Simulation summary

Ag$_{3}$Pd$_{2}$ (R$\bar{3}$m) | DFT-PBEsol | V/N 15.7 Å^3/atom